According to hybrid DFT (HSE06), GaZrGe2 (I4/mmm, no. 139) (remark: without LO-TO splitting) has a highest phonon wavenumber at q = 0 (without LO–TO splitting) of 214 cm⁻¹.
According to hybrid DFT (HSE06), Ag2MgSc3 (P4/mmm, no. 123) (remark: without LO-TO splitting) has a highest phonon wavenumber at q = 0 (without LO–TO splitting) of 259 cm⁻¹.